* Ta2NbW5 (Amm2): HSE12s+SOC (remark: doubtful: it includes the strain energy of another functional's geometry) relative energy E_rel (reference: I4/mmm ordering) 3.711 meV/atom
* InAl3As4 (P2/c): MACE-MPA-0 (machine-learned potential) relative energy E_rel (reference: I4/mmm ordering) -25.30 meV/atom
* Al3Ru4Ti (Cmmm): BEEF-vdW (remark: doubtful: it includes the strain energy of another functional's geometry) relative energy E_rel (reference: I4/mmm ordering) 2.614 meV/atom
* Au2Cu (Cmmm): rMS-RPBEl (remark: doubtful: it includes the strain energy of another functional's geometry) relative energy E_rel (reference: I4/mmm ordering) 10.82 meV/atom